DFT results

According to HSE06, the (0 0 1) surface plane of orthorhombic Sc6Ru5Sn in Immm (13.5 Å thick film) has a near-Fermi-level density of states (DOS, window half-width ≈ 0.2 eV) of 0.530 states/eV per atom.
At the r2SCAN level, a sheet of TaMoS3Se in Cm (1 layer) shows a near-Fermi-level density of states (DOS, window half-width ≈ 0.2 eV) of 0.473 states/eV per atom.